## Na4OBrI in I4mm
DFT-PBEsol results
remark: without LO-TO splitting
highest optical phonon frequency at Γ: 366 cm-1

## Al3Cu2 in P-3m1
DFT (LDA) results
remark: without LO-TO splitting
highest optical phonon frequency at Γ: 359 cm-1